Calculated properties

## TiMoGe (Pmmn)
PBEsol results
longitudinal sound velocity vl (polycrystalline): 6.098 km s⁻¹
vt (polycrystal): 3.196 km s⁻¹
θD from elastic constants: 426.4 K

## Ti2HfC3 (Immm)
PBEsol results
longitudinal sound velocity vl (polycrystalline): 7.898 km s⁻¹
vt (polycrystal): 4.770 km s⁻¹
θD from elastic constants: 712.2 K

## Mg2HgGe (Fm-3m)
PBEsol results
longitudinal sound velocity vl (polycrystalline): 3.489 km s⁻¹
vt (polycrystal): 1.616 km s⁻¹
θD from elastic constants: 200.5 K

## In2Ga4SbP5 (Cm, No. 8)
PET-OMAD-S (machine-learned potential) results
longitudinal sound velocity vl (polycrystalline): 4.838 km s⁻¹
vt (polycrystal): 2.644 km s⁻¹
θD from elastic constants: 309.0 K